A surface Ni atom (bonded to 4 Si, and to 2 C of the adsorbate; 0.2 Å above the adsorbate-free surface's top heavy atom) beside reacted MgCp2 (split into C5H5Mg (on Ni) and C5H5 (on Ni and Si)) on pristine NiSi(010) in the Pnma setting with b as the smallest lattice parameter (adsorbate coverage of 0.89 per nm²) was studied in r2SCAN ΔSCF on r2SCAN+rVV10 geometries (remark: its lab check passed, but had no case like this; the thin slab distorts; the surface is metastable, as it has a lower form; its calibration, in a metal, may not carry over; other products may be lower), where its core-level Ni 2p3/2 binding energy (from the Fermi level, calibrated to one measured line) equals 853.11 eV.